the Gd$_3$GaO$_6$(010) surface (No. 36) (terminated by 2 O, with O beneath, from the bulk band edges) was studied in HSE, where its electron affinity χ equals 2.36 eV.
The (11-26) surface of Sc2S3 (R-3) (ending in 2 S over ScS, from the bulk band edges) was studied in HSE, where its ionization energy equals 6.21 eV.